DFT results

compound	system	method	remark	result
β-Si₃N₄(0001) surface terminated with 6.0 Si-H and 6.0 NH groups per nm²	reaction Si-H* + HfCl4 → Si-HfCl3* + HCl, surface cell area 1.50 nm²	ωB97M-V//r2SCAN+rVV10	r2SCAN+rVV10 missed its lab check on barriers	surface reaction barrier starting from the adsorbed state 2.45 eV; ETS relative to the separated reactants 1.71 eV
Mo (110), bare	reaction Ru(EtCp)(NC4H4) → Ru(EtCp)* + NC4H4* (Ru(EtCp)(NC4H4) = (ethylcyclopentadienyl)(pyrrolyl)ruthenium), surface cell area 1.12 nm²	rev-vdW-DF2//r2SCAN+rVV10	r2SCAN+rVV10 missed its lab check on barriers; a higher saddle may lie on the way; the adsorbed molecule has a nearly broken bond	surface reaction barrier starting from the adsorbed state 0.25 eV
GaN(101̄0) with adsorbed NH₂ (one per top Ga) and H (one per top N)	reaction N-H* + SiMe3(NMe2) → N-SiMe3* + HNMe2 (first ligand exchange), 0.99 nm² supercell	HSE06-D3(BJ)//r2SCAN+rVV10	r2SCAN+rVV10 missed its lab check on barriers	barrier height referenced to the adsorbed state 1.83 eV; ETS relative to separated reactants 1.17 eV; reverse activation energy from the adsorbed products 1.97 eV; Ea,overall incl. desorption (largest energy increase from any state to a later one) 1.83 eV
bare Si(001)-2×1 surface with one C atom occupying the closest equivalent top-layer position that has no bond to the site	reaction SiH2Cl2(g) → SiHCl2* + H* (dissociative adsorption) at the two atoms of one dimer (bare Si and bare Si), 2.36 nm² supercell	rev-vdW-DF2//r2SCAN+rVV10	r2SCAN+rVV10 missed its lab check on barriers	barrier height referenced to the adsorbed state 0.29 eV; ETS relative to separated reactants -0.18 eV; reverse reaction barrier 2.10 eV; energetic span δE, max(Ej − Ei) with state j after state i 0.29 eV
bare α-Al2O3(0001)	ligand transfer O* + COCl2 → O-COCl* + Cl*, which hands Cl to a top Al atom (originally bonded to 3 O), 1.37 nm² cell	RPBE//r2SCAN+rVV10	not checked against measurements; the barrier may be largely the molecule's release from another site	E(TS) − E(adsorbed state) 0.87 eV; transition state energy with respect to the separated reactants 0.62 eV; Ea,rev 2.53 eV
OH-terminated amorphous Ta₂O₅ (4.7 OH nm⁻²)	reaction C3H9OSi* + H* → C3H10OSi at a full inhibitor layer of (dimethylamino)trimethylsilane (bound by SiMe3(NMe2) + H* → SiC3H9* + C2H7N; 3.9 per nm²), surface cell area 1.27 nm²	optB88-vdW//r2SCAN+rVV10	r2SCAN+rVV10 missed its lab check on layers' densities and losses; one patch of a glass that a learned potential made; the slab has a lower form	activation energy Ea 1.14 eV; ΔEr (products adsorbed on the surface) 0.50 eV; reaction energy including product desorption 1.63 eV; reaction energy for desorption of the gaseous product 1.13 eV
W (110), bare	reaction ethanedithiol → C2H5S2* + H* (by S-H scission; ethanedithiol = 1,2-ethanedithiol), surface cell area 1.13 nm²	r2SCAN+rVV10	this method missed its lab check on barriers	surface reaction barrier starting from the adsorbed state 0.34 eV; ETS relative to the separated reactants -2.81 eV
H-terminated Ge(001)-(2×1) except at the reaction site	reaction GeH4(g) → GeH3* + H* (dissociative adsorption) at the two atoms of one dimer (bare Ge and bare Ge), 2.56 nm² supercell	rev-vdW-DF2//r2SCAN+rVV10	r2SCAN+rVV10 missed its lab check on barriers	barrier height referenced to the adsorbed state 0.66 eV; ETS relative to separated reactants 0.35 eV; reverse reaction barrier 1.80 eV; energetic span δE, max(Ej − Ei) with state j after state i 0.66 eV
β-ZrF4(100) with one added ZrF4 unit	ligand transfer F* + SiCl4 → Cl* + SiFCl3, which hands Cl to the added Zr atom (originally bonded to 6 F), 1.54 nm² cell	rev-vdW-DF2//r2SCAN+rVV10	r2SCAN+rVV10 missed its lab check on barriers	E(TS) − E(adsorbed state) 0.66 eV; transition state energy with respect to the separated reactants 0.32 eV; reverse activation energy from the adsorbed products 0.83 eV; Ea,overall (largest rise from any state to a later one, incl. desorption) 0.66 eV
H-terminated Si(110) except at the reaction site	reaction F* + H* → HF(g) (recombinative desorption) at two bonded surface atoms (Ge-F and Ge-H), 1.25 nm² supercell	HSE06-D3(BJ)//r2SCAN+rVV10 with a CCSD(T) cluster correction	r2SCAN+rVV10 missed its lab check on barriers	barrier height 2.34 eV; reverse activation energy from the adsorbed products 0.71 eV
amorphous SiO2 with 1.4 free OH per nm²	ligand transfer O* + Htfac → O-H* + tfac* (tfac = trifluoroacetylacetonate), which hands tfac to a top Si atom (originally bonded to 4 O), 1.45 nm² cell	ωB97M-V//r2SCAN+rVV10	not checked against measurements; one patch of a glass that a learned potential made; the site is in a strained three-membered ring; the surface is metastable, as it has a lower form	E(TS) − E(adsorbed state) 0.68 eV; transition state energy with respect to the separated reactants 0.03 eV; highest overall barrier between any state and a later state on the energy profile 0.68 eV
otherwise H-covered Si(001)-2×1	reaction H2S(g) → SH* + H* (dissociative adsorption) at the two atoms of one dimer (bare Si and bare Si), 2.36 nm² cell	rev-vdW-DF2//r2SCAN+rVV10	r2SCAN+rVV10 missed its lab check on barriers	barrier height referenced to the adsorbed state 0.06 eV; ETS relative to separated reactants -0.62 eV; barrier for the back reaction out of an intermediate 1.91 eV